We ran PW6B95-D3(BJ)//ωB97X-D3(BJ) on the gas-phase ligand exchange Ir(acac)(CO)2 + AlI3 → IrI(CO)2 + Al(acac)I2 (acac: acetylacetonate) (remark: not checked against measurements; one step's saddle wasn't found in DFT) and found that its transition-state enthalpy at 298 K (relative to the separated reactants, singlet path, step 1 of 2) is -86.5 kJ/mol.